First-principles data

At the r2SCAN level, a Zn atom (bonded to 4 O; 3.26 Å from the defect) at an O vacancy holding one H (charge +1; as H on metal; the missing O was bonded to 5 Zn; nearest metals Zn at 1.9 Å, Zn at 2.3 Å, Zn at 2.3 Å, Zn at 2.4 Å and Zn at 2.7 Å) in a-GaZnO (Ga:Zn = 1:5) (remark: not checked against measurements; a learned potential made the glass; without the cell's charged background, about 0.2 eV higher per unit of positive charge; with the core hole its sign may differ) shows an initial-state ΔBE(Zn 1s) vs. the Zn mean in the defect-free film of -0.62 eV and an initial-state Zn 1s core-level binding energy shift relative to the same atom in the defect-free structure of -0.16 eV.